Simulation summary

1. Ru (space group P63/mmc), Al-F pair (Al on Ru's site and F off-centre on a vacant Ru site), 96-site supercell, 3.46 Å apart, on lattice sites 3.79 Å apart, sharing 2 host neighbours, F beside 3 Ru: DFT-r2SCAN minimum F-Ru distance 2.15 Å, F off-site displacement 0.71 Å